With TASK, we obtain for V_O + N near the interface of a-Al2O3 on a-InGaZn4O7 (in the amorphous Al2O3, 0.2 Å away from interface 1) (remark: one site in one model; the glass itself may hold the carrier; the same calculation in HSE06 missed its lab check) a transition level above valence band of amorphous InGaZn4O7 (+1/-1) of 0.32 eV.